According to r2SCAN meta-GGA, Sr3Al2P4 [C2/c] has a calculated least direct gap of 1.63 eV. According to HSE06 hybrid DFT, Cs2Zn5Te6 [P-4m2] has a calculated least direct gap of 1.72 eV. At the HSE06 hybrid DFT level, CdHgSeS [R3m, rhombohedral] shows a calculated least direct gap of 0.69 eV. At the HSE06 hybrid DFT level, Hf3La2O9 [C2/c, monoclinic] shows a calculated least direct gap of 5.87 eV and a calculated band gap with spin-orbit coupling of 5.84 eV. According to HSE06 hybrid DFT, HgIn2SiSe4S2 [P-4] has a calculated least direct gap of 1.79 eV and a calculated band gap with spin-orbit coupling of 1.62 eV. At the PBE0 level, Si2AsPCl2 [P21, monoclinic] shows a calculated least direct gap of 3.85 eV, a density of 2.40 g/cm³ and an energy above competing phases of 50 meV/atom. At the HSE06 hybrid DFT level, CaSrTeSe [P4/nmm, tetragonal] shows a calculated least direct gap of 2.43 eV and a calculated band gap with spin-orbit coupling of 2.15 eV. According to HSE06 hybrid DFT, IrZnSr2O6 [I4/m, tetragonal] has a calculated least direct gap of 2.02 eV and a calculated band gap with spin-orbit coupling of 1.69 eV. At the HSE06 hybrid DFT level, InAs2O6 [Cc, monoclinic] shows a calculated least direct gap of 3.87 eV, a calculated band gap with spin-orbit coupling of 3.81 eV, a density of 4.67 g/cm³ and an energy above competing phases of 70 meV/atom. According to HSE06 hybrid DFT, strontium indium sulfide [Fddd, orthorhombic] has a calculated least direct gap of 3.25 eV. At the HSE06 hybrid DFT level, Sb2O5 [P42/mnm] shows a calculated least direct gap of 3.27 eV, a calculated band gap with spin-orbit coupling of 3.23 eV, a density of 5.69 g/cm³ and an energy above competing phases of 15 meV/atom. Experimentally, Sb2O5 (C2/c) has a density of 6.7 g/cm³. Experimentally, Sb2O5 (phase not stated) has a band gap of 3.0 eV (anodic passive film on the metal). According to HSE06 hybrid DFT, Cd3SF4 [R-3m] has a calculated least direct gap of 2.15 eV. According to HSE06 hybrid DFT, PuCuOS [P4/nmm, tetragonal] has a calculated least direct gap of 1.57 eV. According to HSE06 hybrid DFT, ScRu2Sb [Fm-3m] has a calculated least direct gap of 0.25 eV and a calculated band gap with spin-orbit coupling of 0.13 eV. According to HSE06 hybrid DFT, PtNiCs4As4 [C2/m, monoclinic] has a calculated least direct gap of 1.76 eV and a calculated band gap with spin-orbit coupling of 1.49 eV. At the HSE06+D3 level, Li2SiTeSe2 [Cmc21, orthorhombic] shows a calculated least direct gap of 3.01 eV, a calculated band gap with spin-orbit coupling of 2.68 eV, a density of 3.89 g/cm³ and an energy above competing phases of 22 meV/atom. According to r2SCAN+U, Ni5OF8 [P-1, triclinic] has a calculated least direct gap of 3.50 eV. According to HSE06 hybrid DFT, cubic rubidium magnesium fluoride has a calculated least direct gap of 9.73 eV. At the HSE06 hybrid DFT level, B2TeF6 [P21] shows a calculated least direct gap of 2.55 eV. At the HSE06 hybrid DFT level, ordered Ge0.6Si0.4 [P41212, tetragonal] shows a calculated least direct gap of 2.30 eV and a calculated band gap with spin-orbit coupling of 1.88 eV. As measured, Ge0.6Si0.4 (alloy, amorphous) has an optical gap of 1.41 eV (film, hydrogenated alloy). According to HSE06 hybrid DFT, SrNa2TeI2 [P4/nmm, tetragonal] has a calculated least direct gap of 2.81 eV. At the HSE06 hybrid DFT level, TiGe2F8 [P21/c, monoclinic] shows a calculated least direct gap of 4.34 eV and a calculated band gap with spin-orbit coupling of 4.34 eV. According to HSE06 hybrid DFT, GaScO3 [Pnma, orthorhombic] has a calculated least direct gap of 5.40 eV. At the HSE06 hybrid DFT level, CaAlCrO4 [P21/m] shows a calculated least direct gap of 4.45 eV. According to HSE06 hybrid DFT, Sn3ZrO8 [P2/m, monoclinic] has a calculated least direct gap of 3.39 eV and a calculated band gap with spin-orbit coupling of 3.39 eV. According to r2SCAN+rVV10, AgLiKSbS4 [I-4, tetragonal] has a calculated least direct gap of 1.68 eV. According to HSE06+D3, ScP [F-43m] has a calculated least direct gap of 2.38 eV and a density of 2.53 g/cm³. Experiment gives ScP (Fm-3m) a band gap of 1.1 eV and a density of 3.28 g/cm³ (X-ray). At the HSE06 hybrid DFT level, Y2Ca6O9 [P-3m1, trigonal] shows a calculated least direct gap of 5.63 eV. At the r2SCANh level, BiLi7S2 [C2/m, monoclinic] shows a calculated least direct gap of 2.30 eV and a density of 3.14 g/cm³. At the HSE06+D3 level, SnCa5S6 [P-3m1, trigonal] shows a calculated least direct gap of 2.57 eV, a calculated band gap with spin-orbit coupling of 2.20 eV, a density of 3.16 g/cm³ and an energy above competing phases of 34 meV/atom. At the HSE06 hybrid DFT level, Zr2Ac2O7 [P21, monoclinic] shows a calculated least direct gap of 5.65 eV, a density of 7.48 g/cm³ and an energy above competing phases of 12 meV/atom. At the HSE06 hybrid DFT level, VSiO3 [C2/c, monoclinic] shows a calculated least direct gap of 3.49 eV.